First-principles data

zinc-blende SrO in F-43m; WC (remark: doubtful: it includes the strain energy of another functional's geometry); energy relative to the rocksalt structure 186.2 meV/atom